| Compound | System | Functional | Remark | TS bond length of the Mo–Cl bond that is cleaved [angstrom] | Lower bound on the magnitude of the imaginary frequency at the transition state [cm⁻¹] |
|---|---|---|---|---|---|
| clean platinum (111) surface | reaction MoOCl4 → MoOCl3* + Cl* (dissociative adsorption), 1.07 nm² supercell | r2SCAN+rVV10 | its electronic state is in doubt; the saddle covers only a later part of the step | 3.56 | 48 |